| crystal | symmetry | case | method | remark | result |
|---|---|---|---|---|---|
| O/Cu(111) with 1.5 O atoms nm⁻² adsorbed on the originally clean surface | - | reaction O(g) → O(surface), 0.66 nm^2 surface supercell | rev-vdW-DF2//r2SCAN+rVV10 | r2SCAN+rVV10 missed its lab check | mean ΔE_rxn from zero up to this coverage -4.73 eV |
| Si | - | substitutional Ti, charge -1, spin 1/2, about D2d symmetry, nucleus: Si with 4 Si at 2.34 to 2.36 Å, 3.87 Å from the atom with the most spin, mean of 4 alike | HSE06 | sensitive to the k-mesh | Voronoi spin population of the atom -0.001 electrons |
| OH adsorbed on Si/Ti-terminated Ti₅Si₃(0001) | - | cell cross-section 1.44 nm^2 | optB88-vdW//rev-vdW-DF2 | not checked against measurements; the program warned about an electronic state | integral formation energy per adsorbate at 0.7 nm⁻², H₂O(g)/H₂(g) references -2.41 eV |
| amorphous Ga-Zn oxide (Ga:Zn = 1:2) | - | Zn atom (bonded to 4 O; 2.69 Å from the defect) at interstitial H (charge +1; as a hydroxyl; nearest metals Zn at 2.5 Å, Zn at 2.7 Å, Zn at 2.8 Å, Ga at 2.8 Å and Ga at 3.1 Å) | r2SCAN | not checked against measurements; a learned potential made the glass; includes a lasting rearrangement of the glass; without the cell's charged background, about 0.2 eV higher per unit of positive charge; with the core hole its sign may differ | Zn 1s binding energy shift in the initial-state approximation, relative to the Zn mean in the pristine film -0.28 eV; change in the atom's initial-state Zn 1s binding energy on introducing the defect -0.01 eV |
| a-InGaZnO₄ | - | O atom (neighbours Ga at 1.84 Å (which has 4 O), Ga at 1.95 Å (5 O), In at 2.12 Å (6 O)), lower-energy rearrangement of defect-free quenched sample 7, with a broadening of 1 eV, photon energies calibrated to the peak measured for ZnO | r2SCAN with half a core hole | not checked against measurements; a learned potential made the glass | absolute height of the 1st of 3 peaks in the oxygen K-edge absorption spectrum 1.02 Mb; maximum cross-section σ_max of O K-edge absorption peak 2 of 3 0.94 Mb; photoabsorption cross-section σ at the 3rd of 3 O K-edge peaks 0.83 Mb |
| α-cristobalite SiO2(101) with 4.9 single silanols per nm² | - | band of the antisymmetric C-H stretch of CH2 bonded to C and Si (mixed with the antisymmetric C-H stretch of CH2 bonded to two C; one mode per cell) at the reacting site after the step O-H* + Si(nPr)(OMe)3 → O-Si(nPr)(OMe)2* + MeOH, 1.6 nm² cell | r2SCAN+rVV10 | such values missed their lab check in r2SCAN+rVV10; the product may have lower forms | ν̃_harm 3038 cm-1; fundamental frequency in the Morse oscillator model 2909 cm-1; harmonic frequency ω of the deuterated analog (D for H) 2247 cm-1 |
| zinc blende SiGe | - | complex of a vacant Si site and P incorporated on the Si sublattice, an ordered alloy, charge 0, spin 1/2, about C1 symmetry, nucleus: Si with 4 Ge at 2.39 to 2.42 Å, 5.91 Å from the atom with the most spin | PBEsol on HSE06 geometries | the ground state is unsure | Voronoi spin population of the atom 0.028 electrons |
| the gas-phase reaction As(OiPr)3 + H2O → As(OH)(OiPr)2 + iPrOH | - | - | transition-state theory on ωB97M-V//PBE0-D3(BJ) | not checked against measurements; the barrier from the reactants' complex may be much higher | log10 of the reaction frequency per molecule (s⁻¹) in 100 Pa of co-reactant at 200 °C -9.1; log10 of the reaction frequency per molecule (s⁻¹) in 100 Pa of co-reactant at 300 °C -7.2; log10 of the reaction frequency per molecule (s⁻¹) in 100 Pa of co-reactant at 400 °C -5.9 |
| tetragonal (P42/nmc) ZrO2 with Y on 6.25% of the cation sites, compensating vacancies on 1.56% of the O sites and uncompensated vacancies on 1.56% of the O sites | - | stress-free, one quasi-random Zr30Y2O62 cell | r2SCAN+rVV10 | - | Born effective charge Z* of Y (average) 4.02 e; Born effective charge Z* of Zr (average) 5.37 e; Born effective charge Z* of O (average) -2.73 e |
| NH/fluorinated α-Al₂O₃(0001) (15.3 bridging F nm⁻²) | - | molecularly adsorbed at 0.73 per nm² | r2SCAN+rVV10 | at best metastable, as a reacted form is lower in r2SCAN+rVV10 | net Bader charge of the adsorbate 0.01 e; E_vac(after adsorption) − E_vac(before adsorption) 0.19 eV; adsorbate magnetic moment, Hirshfeld spin analysis, magnitude 1.97 Bohr magnetons |
| wurtzite AlN containing 8.33 at.% boron relative to total cations | - | (0001) film, -1% epitaxial strain, one Al₄₄B₄N₄₈ SQS supercell | r2SCAN+rVV10 | - | unit-cell volume per cation site 19.62 Å3; ratio of lattice constants c/a 1.628; mean u parameter 0.3791; mean in-plane stress (tensile positive) -5.3 GPa |
| P substituting for Co at the coincidence interface of B20 CoSi(001) with O-terminated α-quartz SiO2(0001) | - | substituting for Co 1.6 Å from the interface plane, one solute atom per 1.54 nm², matched at 8:7 surface cells, rotated by 0°, SiO2 strained by 2.9% and 1.8% | r2SCAN | not checked against measurements; an idealized interface, with no sites tried inside the SiO2; the partner has distorted; the host has moments that may be an artifact; the interface was relaxed in a higher electronic state | energy change on moving the solute from a substitutional site in bulk CoSi to the segregation site -3.93 eV |
| outward hopping of N atoms at the Al₃Sc(111) surface with Al/Sc termination | - | 1.1 N atoms/nm², from the most stable subsurface site within 2.15 Å of the surface to the most stable surface site | RPBE + harmonic transition-state theory on rescaled rev-vdW-DF2 geometries and vibrations | not checked against measurements | log10 of the rate coefficient in 1/s at 200 °C 9.0; log10 of the rate coefficient in 1/s at 300 °C 9.6; log10 of the rate coefficient in 1/s at 400 °C 10.1 |
| Ir | Fm-3m | (557) surface, unreconstructed, vicinal to (111) | PBEsol | not checked against measurements | surface energy γ 2.95 J m-2 |
| trimethyl(pyrrolidino)silane adsorbed on hydroxylated monoclinic HfO2(-111), with 2.3 terminal OH and 2.3 bridging OH per nm² | - | molecularly adsorbed at 0.76 per nm² | r2SCAN+rVV10 | not checked against measurements | adsorption energy (negative if bound) -1.37 eV |
| CH₃CCH adsorbate on Rh(211) | - | - | rev-vdW-DF2 | - | change in zero-point energy upon adsorption 0.04 eV; net Bader charge of the adsorbate -0.30 e; Δφ on adsorption at 1.07 nm² per adsorbate -0.33 eV; highest adsorbate normal-mode frequency (harmonic approximation) 2998 cm-1 |
| one N atom replacing one O atom in amorphous In-Ga-Zn oxide (In:Ga:Zn atomic ratio 5:1:3) | - | parent site O, CN = 3: Ga (1.85 Å), Zn (1.94 Å), Zn (1.95 Å) | HISS | a learned potential made the glass; not checked against measurements, and a related check on crystals missed; one site in one model | E_c − ε(+/−) 1.22 eV; ε(+/−) − E_v 1.90 eV |
| clean monoclinic ZrO₂(1̄11) surface | - | reaction Zr* + TaCl5(g) → [1 Ta in Zr's place, with 1 Cl adsorbed]* + ZrCl4(g) at a top Zr atom (originally bonded to 6 O), 1.33 nm^2 surface supercell | ωB97M-V//r2SCAN+rVV10 | not checked against measurements | conversion reaction energy -1.44 eV |
| W(110) (clean surface) | - | reaction HfCp(OMe)3 → C8H13HfO3* + H* (by C-H scission; HfCp(OMe)3 = (cyclopentadienyl)trimethoxohafnium) at a full inhibitor layer of (dimethylamino)trimethylsilane (bound by SiMe3(NMe2) → SiC5H14N* + ½ H2; 2.0 per nm²), less one molecule per cell,, 1.48 nm² surface unit cell, gas-phase pressure of 10 Pa | transition-state theory on r2SCAN+rVV10 | not checked against measurements; other bonds change too; with estimated vibrations | decadic logarithm of the reverse reaction rate constant, k in s⁻¹, at 250 °C -9.4 |
| an extra Sn atom in amorphous Ta50C25N25 | - | relaxed from the largest voids, mean over sites | r2SCAN | this method missed its lab check; a learned potential made the glass; other atoms move most in some hops; a lower path may be missing; the glass settled further at some sites; single hops understate the barrier to diffusion | energy barrier of the most facile single hop 1.96 eV; solution energy at the transition state of the lowest-barrier hop (bulk Sn reference) 4.17 eV |
| reaction Ti(N(CH3)2)Cl* → Ti(N(CH3)2)* + Cl* on N/Ti-terminated TiN(100) | - | - | RPBE//rev-vdW-DF2 | - | energy barrier for the surface reaction from the adsorbed initial state 1.59 eV |
| Ge(100)-(2×1), with one H on each dimer atom | - | surface Ge atom (bonded to 3 Ge, and to N of the adsorbate; level with the adsorbate-free surface's top heavy atom) beside the adsorbed product of the step Ge-H* + SiMe3(NMe2) → Ge-NMe2* + SiHMe3, coverage 0.78 per nm² | PBEsol ΔSCF on r2SCAN+rVV10 geometries | a 3p hole stands in for the 3d one; the product may have lower forms | Ge 3d5/2 XPS binding energy referred to the vacuum level of the surface before adsorption and calibrated to a single measured peak 33.94 eV; Ge 3d5/2 CLS relative to the substrate component 0.24 eV |
| the reaction OH* → H* + O* on Ru(10-15) precovered with 8.9 O per nm² | - | 1.35 nm² cell | r2SCAN+rVV10//rev-vdW-DF2 | the same calculation in rev-vdW-DF2 missed its lab check on clean surfaces' barriers; the barrier may be too high, as the path starts above the reactants' lowest state; the layer rearranges into a higher form than its reference, and a lower one may exist; the search may have missed a lower arrangement of the layer | change in apparent activation energy relative to the clean surface, both measured from the gas phase 1.27 eV |
| bare Mo(110) slab | - | surface Mo atom (bonded to 10 Mo, and to Cl of the adsorbate; level with the adsorbate-free surface's top heavy atom; one of 2 alike) beside intact adsorbed AlCl3, adsorbed at a surface density of 0.89 × 10¹⁴ per cm² | RPBE ΔSCF on r2SCAN+rVV10 geometries | its lab check passed, but had no case like this; at best metastable, as a reacted form is lower | binding energy of the Mo 3d5/2 photoemission line (zero at the Fermi level, calibrated using one measured line) 227.74 eV; Mo 3d5/2 CLS relative to the substrate component -0.16 eV |
| bare RuAl(110) | - | Mo atom (in Cl2MoO2; bonded to 2 O and 2 Cl, and to 2 Ru of the surface) of reacted MoO2Cl2 (split into Cl2MoO (on Al and Ru) and O (on Al and Ru)), coverage 1.00 per nm² | RPBE ΔSCF on r2SCAN+rVV10 geometries | its lab check passed, but had no case like this; its calibration, in a metal, may not carry over; other products may be lower; less sure for a transition metal in a compound | binding energy of the Mo 3d5/2 photoemission line (zero at the Fermi level, calibrated using one measured line) 229.21 eV |
| amorphous Si3N4 with 4.3 NH2 and 4.3 NH per nm² | - | tetrakis(tert-butoxo)hafnium adsorbed on a full inhibitor layer of acetic acid (bound by AcOH + NH2* → C2H3O2* + NH3; 4.3 per nm²), 1.16 nm² cell, gas at 10 Pa | transition-state theory on r2SCAN+rVV10 | not checked against measurements; crowded by its periodic images; one patch of a glass that a learned potential made; the slab has a lower form; with estimated vibrations | log₁₀ of the equilibrium fractional surface coverage of the undissociated molecule at 250 °C, reactions excluded -8.6 |
| Pd-for-S substitution in a freestanding 2H-phase MoS₂ monolayer | - | - | rev-vdW-DF2 | not checked against measurements | formation energy when neutral (from fcc Pd and α-S) 2.68 eV |
| elementary step SiHF₂* + * → SiF₂* + H* on C54-TiSi₂(111) with Si termination | - | - | optB88-vdW//rev-vdW-DF2 | not checked against measurements | energy change of the surface reaction, each species adsorbed on its own -0.06 eV |
| dissociation of Mo(NH)F₄* into MoF₄* and NH* on Mo/N-terminated β-Mo₂N(001) | - | - | harmonic transition-state theory on r2SCAN+rVV10//rev-vdW-DF2 | the same calculation in rev-vdW-DF2 missed its lab check on barriers; may include the slab's own magnetism | log10(k_rev/s⁻¹) at 300 °C, per site at unit coverages -3.4 |
| gallium zinc oxide (amorphous, 1 Ga per 5 Zn) | - | Zn atom (bonded to 4 O; 3.51 Å from the defect) at interstitial H (charge -1; as H on metal; nearest metals Zn at 1.7 Å, Zn at 1.8 Å, Zn at 2.6 Å, Zn at 3.3 Å and Zn at 3.3 Å) | r2SCAN | not checked against measurements; a learned potential made the glass; usually not the lowest form at this charge; without the cell's charged background, about 0.2 eV higher per unit of positive charge; with the core hole its sign may differ | Zn 1s binding energy shift in the initial-state approximation, relative to the Zn mean in the pristine film -0.49 eV; change in the atom's initial-state Zn 1s binding energy on introducing the defect -0.03 eV |
| splitting of chemisorbed CH₃C(CH₃)NCCH₃ into adsorbed CH₃C(CH₂)NCCH₃ and a hydrogen adatom on Si-terminated CoSi₂(111) | - | - | harmonic transition-state theory on optB88-vdW//rev-vdW-DF2 | the same calculation in rev-vdW-DF2 missed its lab check on barriers | log₁₀ of the forward rate constant k_f (s⁻¹) at 200 °C 4.6; log₁₀ of the forward rate constant k_f (s⁻¹) at 300 °C 6.0; log₁₀ of the forward rate constant k_f (s⁻¹) at 400 °C 7.0; log10(k_rev/s⁻¹) at 300 °C, per site at unit coverages 6.0 |
| IrGa₂ | No. 63 | r²SCAN geometry, a < c < b setting | r2SCAN + Boltzmann transport with a constant mean free path | not checked against measurements | transverse ordinary magnetoresistance Δρ/ρ_0 (three-axis mean, B × mean free path = 100 T·nm) 0.59 %; transverse ordinary magnetoresistance Δρ/ρ_0 (three-axis mean, B × mean free path = 1000 T·nm) 24 %; relative resistivity change from orbital motion in a longitudinal magnetic field, averaged over three axes at Bℓ = 100 T nm 0.23 %; relative resistivity change from orbital motion in a longitudinal magnetic field, averaged over three axes at Bℓ = 1000 T nm 8.0 % |